HSE run on BN (F-43m), C on N's site next to a vacancy of N, charge +1, spin 1/2, about Cs symmetry finished: combined contribution of all boron atoms to the net spin magnetisation = 0.81 electrons, combined contribution of all carbon atoms to the net spin magnetisation = 0.03 electrons, combined contribution of all nitrogen atoms to the net spin magnetisation = 0.16 electrons
DD-PBE0 on HSE06 geometries run on zircon-type HfSiO₄, boron incorporated on the silicon sublattice neighboring phosphorus incorporated on the silicon sublattice, charge +1, spin 1/2, about Cs symmetry finished: combined contribution of all boron atoms to the net spin magnetisation = -0.01 electrons, combined contribution of all hafnium atoms to the net spin magnetisation = -0.02 electrons, combined contribution of all oxygen atoms to the net spin magnetisation = 1.03 electrons, combined contribution of all phosphorus atoms to the net spin magnetisation = 0.00 electrons, combined contribution of all silicon atoms to the net spin magnetisation = 0.00 electrons